Computed values

| Compound | System | Functional | Remark | Result |
|---|---|---|---|---|
| clean p(2×2)-reconstructed Ge(100) surface with asymmetric (buckled) dimers after uptake of 9.4 F atoms/nm² | simulation cell with a 1.28 nm² cross-section parallel to the surface | r2SCAN+rVV10 | a rebuilt layer, which a real surface needn't reach | Q_Bader (mean) of added F bound to 1 Ge -0.68 e; mean bonded F-Ge interatomic distance, added F attached to 1 Ge 1.719 Å |
| α-cristobalite SiO2(101) with 4.9 F per nm², after adsorbing 2.5 HF per nm² | 1.63 nm² cell | r2SCAN+rVV10 | a rebuilt layer, which a real surface needn't reach | Q_Bader (mean) of added H bound to 1 O 0.64 e; mean bonded H-O interatomic distance, added H attached to 1 O 0.966 Å |
| initially bare TiN(111), ending in Ti, after replacing 1.1 N per nm² by 3 Cl each | 0.93 nm² cell | r2SCAN+rVV10 | its electronic state is in doubt | Q_Bader (mean) of added Cl bound to 3 Ti -0.78 e; mean bonded Cl-Ti interatomic distance, added Cl attached to 3 Ti 2.501 Å |
| initially bare Al(100), after adsorbing 25.1 H per nm² | 1.27 nm² cell | r2SCAN+rVV10 | a rebuilt layer, which a real surface needn't reach | Q_Bader (mean) of added H bound to 2 Al -0.82 e; mean bonded H-Al interatomic distance, added H attached to 2 Al 1.735 Å |
| bare Cu(110) following nitrogen adsorption, 1.4 × 10¹⁴ cm⁻² N added | simulation cell with a 0.72 nm² cross-section parallel to the surface | r2SCAN+rVV10 | - | Q_Bader (mean) of added N bound to 5 Cu -1.16 e; mean bonded N-Cu interatomic distance, added N attached to 5 Cu 1.986 Å |
| initially bare Pd(110), after adsorbing 7.0 Cl per nm² | 0.86 nm² cell | r2SCAN+rVV10 | its electronic state is in doubt; r2SCAN+rVV10's magnetism here may be an artefact | Q_Bader (mean) of added Cl bound to 2 Pd -0.41 e; mean bonded Cl-Pd interatomic distance, added Cl attached to 2 Pd 2.400 Å |
| bare Mo(100) following fluorine adsorption, 1.3 × 10¹⁴ cm⁻² F added | simulation cell with a 0.79 nm² cross-section parallel to the surface | r2SCAN+rVV10 | a rebuilt layer, which a real surface needn't reach; r2SCAN+rVV10's magnetism here may be an artefact | Q_Bader (mean) of added F bound to 2 Mo -0.74 e; mean bonded F-Mo interatomic distance, added F attached to 2 Mo 2.131 Å |
| m-HfO2(-111), clean before modification, with 1.5 O nm⁻² converted to 2 Br each | simulation cell with a 1.31 nm² cross-section parallel to the surface | r2SCAN+rVV10 | - | Q_Bader (mean) of added Br bound to 2 Hf -0.65 e; mean bonded Br-Hf interatomic distance, added Br attached to 2 Hf 2.819 Å |
| Si(100)-(2×1), with one H on each dimer atom, after adsorbing 5.1 HCl per nm² | 1.18 nm² cell | r2SCAN+rVV10 | a rebuilt layer, which a real surface needn't reach | Q_Bader (mean) of added Cl bound to 1 Si -0.76 e; mean bonded Cl-Si interatomic distance, added Cl attached to 1 Si 2.049 Å |
| initially bare bixbyite In2O3(111), after replacing 0.6 O per nm² by S | simulation cell with a 1.78 nm² cross-section parallel to the surface | r2SCAN+rVV10 | - | Q_Bader (mean) of added S bound to 3 In -0.91 e; mean bonded S-In interatomic distance, added S attached to 3 In 2.525 Å |
| bare Ru(0001) following oxygen adsorption, 11.9 × 10¹⁴ cm⁻² O added | simulation cell with a 0.76 nm² cross-section parallel to the surface | r2SCAN+rVV10 | - | mean Bader charge (added O bonded to 3 Ru, in an hcp hollow) -0.80 e; mean O-Ru bond length (added O bonded to 3 Ru, in an hcp hollow) 1.978 Å |
| initially pristine α-Al2O3(0001) with HCl adsorbed at 10.2 nm⁻² | simulation cell with a 1.37 nm² cross-section parallel to the surface | r2SCAN+rVV10 | a rebuilt layer, which a real surface needn't reach | Q_Bader (mean) of added Cl bound to 1 Al -0.80 e; mean bonded Cl-Al interatomic distance, added Cl attached to 1 Al 2.133 Å |
| initially clean RuAl(110) after adsorption of 16.0 H atoms per nm² | simulation cell with a 1.00 nm² cross-section parallel to the surface | r2SCAN+rVV10 | r2SCAN+rVV10's magnetism here may be an artefact | mean Bader charge (added H bonded to 1 Al and 2 Ru) -0.42 e; mean H-Ru bond length (added H bonded to 1 Al and 2 Ru) 1.835 Å; mean H-Al bond length (added H bonded to 1 Al and 2 Ru) 1.932 Å |
| TiO2(101) (anatase, initially bare) after HF adsorption to a surface coverage of 0.9 per square nanometer | simulation cell with a 1.16 nm² cross-section parallel to the surface | r2SCAN+rVV10 | - | Q_Bader (mean) of added H bound to 1 O 0.63 e; mean bonded H-O interatomic distance, added H attached to 1 O 0.967 Å |
| fluorinated monoclinic ZrO2(001) at 7.5 bridging F per square nanometre, following adsorption of 3.7 HF per square nanometre | simulation cell with a 1.07 nm² cross-section parallel to the surface | r2SCAN+rVV10 | - | Q_Bader (mean) of added H bound to 1 O 0.63 e; mean bonded H-O interatomic distance, added H attached to 1 O 0.965 Å |
| bromine-modified amorphous InGaZnO4 (bare starting surface, 1.7 substitutions/nm², each replacing one O with 2 Br) | simulation cell with a 1.16 nm² cross-section parallel to the surface | r2SCAN+rVV10 | one patch of a glass that a learned potential made | Q_Bader (mean) of added Br bound to 1 Ga -0.51 e; mean bonded Br-Ga interatomic distance, added Br attached to 1 Ga 2.269 Å |
| F-substituted GaN(0001) (8.6 NH2 replaced per nm², top Ga initially 75% NH2-capped and 25% NH3-capped) | simulation cell with a 1.05 nm² cross-section parallel to the surface | r2SCAN+rVV10 | the polar slab has an unscreened field | Q_Bader (mean) of added F bound to 1 Ga -0.76 e; mean bonded F-Ga interatomic distance, added F attached to 1 Ga 1.783 Å |
| a rearranged form of hydroxylated hexagonal La2O3(0001), with OH, after replacing 2.5 OH per nm² by F | 1.20 nm² cell | r2SCAN+rVV10 | - | Q_Bader (mean) of added F bound to 3 La -0.82 e; mean bonded F-La interatomic distance, added F attached to 3 La 2.486 Å |
| SnO2(110) (rutile, fluorinated, initial terminal F: 4.7 nm⁻², initial bridging F: 4.7 nm⁻², HF adsorbed: 4.7 nm⁻²) | simulation cell with a 1.29 nm² cross-section parallel to the surface | r2SCAN+rVV10 | a rebuilt layer, which a real surface needn't reach; sensitive to the slab's thickness | Q_Bader (mean) of added F bound to 1 H -0.77 e; mean bonded F-H interatomic distance, added F attached to 1 H 0.979 Å |
| bare Ag(111) following chlorine adsorption, 1.2 × 10¹⁴ cm⁻² Cl added | simulation cell with a 0.86 nm² cross-section parallel to the surface | r2SCAN+rVV10 | - | mean Bader charge on adsorbed Cl coordinated to 3 Ag at the fcc site -0.56 e; average distance between an added Cl atom in an fcc hollow and its 3 bonded Ag neighbors 2.627 Å |
| initially bare (110)-oriented InP after a surface uptake of 0.7 × 10¹⁴ HBr/cm² | simulation cell with a 1.47 nm² cross-section parallel to the surface | r2SCAN+rVV10 | - | Q_Bader (mean) of added H bound to 1 P -0.48 e; mean bonded H-P interatomic distance, added H attached to 1 P 1.416 Å |
| pre-fluorinated wurtzite ZnO(10-10) (rearranged, F-bearing) that has lost 0.7 O/nm² and gained 2 F in place of each lost atom | simulation cell with a 1.34 nm² cross-section parallel to the surface | r2SCAN+rVV10 | a rebuilt layer, which a real surface needn't reach | average net charge from Bader analysis per added F atom coordinated by 3 Zn and located over 0.6 Å lower than at least one of them -0.79 e; mean length of the bonds from added F to its Zn neighbours (3 bonded, one or more over 0.6 Å higher than the F) 2.044 Å |
| bare Ni(100) following hydrogen adsorption, 12.5 × 10¹⁴ cm⁻² H added | simulation cell with a 0.96 nm² cross-section parallel to the surface | r2SCAN+rVV10 | - | Q_Bader (mean) of added H bound to 4 Ni -0.26 e; mean bonded H-Ni interatomic distance, added H attached to 4 Ni 1.814 Å |
| bare Ir(111) following chlorine adsorption, 5.2 × 10¹⁴ cm⁻² Cl added | simulation cell with a 0.76 nm² cross-section parallel to the surface | r2SCAN+rVV10 | - | mean Bader charge on adsorbed Cl coordinated to 3 Ir at the fcc site -0.38 e; average distance between an added Cl atom in an fcc hollow and its 3 bonded Ir neighbors 2.514 Å |
| initially bare (10-10)-oriented AlN after a surface uptake of 1.1 × 10¹⁴ HBr/cm² | simulation cell with a 0.93 nm² cross-section parallel to the surface | r2SCAN+rVV10 | - | Q_Bader (mean) of added Br bound to 1 Al -0.83 e; mean bonded Br-Al interatomic distance, added Br attached to 1 Al 2.307 Å |
| β-Si3N4(0001) with 6.0 NH2 and 6.0 NH per nm², after adsorbing 1.3 HF per nm² | 1.50 nm² cell | r2SCAN+rVV10 | - | Q_Bader (mean) of added F bound to 1 Si -0.89 e; mean bonded F-Si interatomic distance, added F attached to 1 Si 1.612 Å |
| monolayer MoS2 with 8.6 × 10¹⁴ cm⁻² of its sulfur atoms replaced by chlorine | simulation cell with a 1.40 nm² cross-section parallel to the surface | r2SCAN+rVV10 | a rebuilt layer, which a real surface needn't reach | Q_Bader (mean) of added Cl bound to 3 Mo -0.59 e; mean bonded Cl-Mo interatomic distance, added Cl attached to 3 Mo 2.523 Å |
| HF-modified β-Ga2O3(010) (4.4 HF nm⁻² adsorbed, hydroxylated starting surface with terminal/bridging OH = 5.8/5.8 nm⁻²) | simulation cell with a 1.37 nm² cross-section parallel to the surface | r2SCAN+rVV10 | - | Q_Bader (mean) of added F bound to 1 Ga -0.79 e; mean bonded F-Ga interatomic distance, added F attached to 1 Ga 1.899 Å |
| OH-terminated 4H-SiC(0001) (one OH per surface Si) with 12.2 OH/nm² replaced by F | simulation cell with a 0.98 nm² cross-section parallel to the surface | r2SCAN+rVV10 | a rebuilt layer, which a real surface needn't reach; on the hexagonally stacked one of this polytype's two terraces; the starting surface has a lower form | Q_Bader (mean) of added F bound to 1 Si -0.86 e; mean bonded F-Si interatomic distance, added F attached to 1 Si 1.581 Å |
| initially bare CoSi2(111), ending in a Si-Co-Si trilayer, after adsorbing 0.9 F per nm² | simulation cell with a 1.10 nm² cross-section parallel to the surface | r2SCAN+rVV10 | - | Q_Bader (mean) of added F bound to 1 Si -0.88 e; mean bonded F-Si interatomic distance, added F attached to 1 Si 1.607 Å |
| bare Pt(110) following chlorine adsorption, 13.8 × 10¹⁴ cm⁻² Cl added | simulation cell with a 0.87 nm² cross-section parallel to the surface | r2SCAN+rVV10 | a rebuilt layer, which a real surface needn't reach; its electronic state is in doubt; r2SCAN+rVV10's magnetism here may be an artefact | Q_Bader (mean) of added Cl bound to 2 Pt -0.26 e; mean bonded Cl-Pt interatomic distance, added Cl attached to 2 Pt 2.378 Å |